{"formula": "gaseous NbCl4(NHMe)", "case": "name: tetrachloro(methylamido)niobium", "xc": "ωB97M-V//ωB97X-D3(BJ)", "remark": "not checked against measurements; the ion is at best metastable", "adiabatic ionization energy [eV]": 8.82}
{"formula": "polar orthorhombic (Pca21) HfO2 with Ta on 12.5% of the cation sites and compensating vacancies on 3.12% of the cation sites", "case": "stress-free, one quasi-random Hf27Ta4O64 cell, lowest unconstrained path found for polarization reversal in 32 formula units", "xc": "r²SCAN+rVV10", "volume per cation site (at the transition state) [Å³]": 32.99, "theoretical band gap (at the transition state) [eV]": 4.02}
{"formula": "methylated amorphous SiO2 with 2.8 Si-CH3/nm² and 1.4 OH/nm² (model of SiOCH)", "case": "reaction O-H* + Ru(tmm)(CO)3 → O-Ru(CO)3(tmm·H)* (Ru(tmm)(CO)3 = tricarbonyl(trimethylenemethane)ruthenium) at a full inhibitor layer of methanesulfonic acid (bound by MeSO3H + OH* → CH3SO3* + H2O; 0.7 per nm²), 10 Pa gas pressure, 1.45 nm² cell", "xc": "transition-state theory on optB88-vdW//r²SCAN+rVV10", "remark": "not checked against measurements; one patch of a glass that a learned potential made; the slab may have a lower form; with estimated vibrations", "log10 of the rate constant of the reaction from the adsorbed state in s⁻¹ (250 °C)": -10.1}
{"formula": "SiH3(NiPr2) adsorbed on the clean, buckled-dimer Si(100)-p(2×2) surface", "case": "coverage 0.85 per nm², reacted: split into SiC6H16N (on Si) and H (on Si), 1 Si-H bond opened", "xc": "r²SCAN+rVV10", "remark": "this method missed its lab check; other products may be lower", "reactive adsorption energy from the gas (negative if exothermic) [eV]": -2.63}
{"formula": "gas-phase dissociative electron attachment e⁻ + Mg(NMe2)(OH) → Mg(OH) + NMe2⁻", "xc": "PBE0-D3(BJ)//ωB97X-D3(BJ)", "remark": "not checked against measurements", "thermochemical threshold energy at 0 K [eV]": 2.23}
{"formula": "monoclinic HfO2", "case": "carbon-fluorine pair (C(O)–F(O)), charge -1, on the O site with 4 Hf at 2.14 to 2.25 Å and the O site with 3 Hf at 2.04 to 2.14 Å, atom: F with 3 Hf at 2.08 to 2.34 Å, 3 O at 2.54 to 2.68 Å and 1 C at 2.60 Å, part of the defect", "xc": "r²SCAN ΔSCF", "remark": "such values missed their lab check, which had only other elements", "core-level F 1s binding-energy shift (relative to F on O's site at charge +1) [eV]": -0.96, "initial-state part of the F 1s shift (relative to F on O's site at charge +1) [eV]": -0.85, "final-state (screening) part of the F 1s shift (relative to F on O's site at charge +1) [eV]": -0.11}
{"formula": "zinc-blende AlP", "case": "gallium incorporated on the aluminum sublattice (Ga(Al)), charge state 0, defect concentration 1×10²⁰ cm⁻³, T = 300 K, within the RTA", "xc": "r²SCAN + T-matrix and Boltzmann transport", "remark": "this method missed its lab check", "phonon frequency (below which 50% of the heat is carried) [THz]": 2.6, "phonon mean free path (below which 50% of the heat is carried) [nm]": 130}
{"formula": "InP", "case": "platinum incorporated on the indium sublattice (Pt(In)), each chemical potential set to the energy per atom of the pure element", "xc": "rev-vdW-DF2 with HSE06 band edges", "remark": "not checked against measurements", "formation energy with Fermi level in mid gap [eV]": 1.38, "most stable charge with Fermi level in mid gap [e]": 0.00}
{"formula": "isolated system of one neutral nitrogen atom and one neutral bismuth atom", "case": "ΔE = E_pair − ΣE_atom, lowest electronic state identified", "xc": "scalar-relativistic Hartree-Fock", "remark": "not checked against measurements; lacks spin-orbit coupling, which matters here", "interaction energy (1.4 Å apart) [eV]": 12.48, "interaction energy (1.5 Å apart) [eV]": 7.406, "interaction energy (1.6 Å apart) [eV]": 4.249, "interaction energy (1.8 Å apart) [eV]": 1.189, "interaction energy (2 Å apart) [eV]": 0.271}
{"formula": "Y,F-codoped monoclinic Hf0.5Zr0.5O2 (P21/c) with Y on 6.25% of cation sites and F on 3.12% of anion sites", "case": "relaxed lattice parameters and positions (zero stress), one Hf15Zr15Y2O62F2 SQS, no configurational averaging", "xc": "r²SCAN+rVV10", "remark": "not checked against measurements", "energy relative to the polar Pca21 phase [meV per formula unit]": -30.0}
{"formula": "m-ZrO2(-111) hydroxylated with 4.5 bridging OH nm⁻²", "case": "reaction O-H* + MoO2Cl2 → O-MoO2Cl* + HCl at a full inhibitor layer of aniline (bound by aniline + OH* → C6H6N* + H2O; 2.3 per nm²), less one molecule per cell,, 10 Pa gas pressure, 1.33 nm² cell", "xc": "transition-state theory on rev-vdW-DF2//r²SCAN+rVV10", "remark": "not checked against measurements; no saddle was found; the products lie above the transition state; with estimated vibrations", "log10 of the net rate per site in s⁻¹, ignoring competing reactions (250 °C)": 4.2, "log10 of the net rate per site in s⁻¹, ignoring competing reactions (400 °C)": 4.2, "log10 of the net rate per site in s⁻¹, ignoring competing reactions (550 °C)": 4.1}
{"formula": "gas-phase ion-pair formation e⁻ + P(OMe) → P⁻ + OCH3⁺ (rearranged) + e⁻", "xc": "PBE0-D3(BJ)//ωB97X-D3(BJ)", "remark": "not checked against measurements", "thermochemical threshold energy at 0 K [eV]": 9.82}